Crystal  Symmetry  Theory  Computed intrusion of filled surface bands into the bulk gap [eV]
BaSiN₂  Cmce  a search for surface states (r²SCAN)  0.00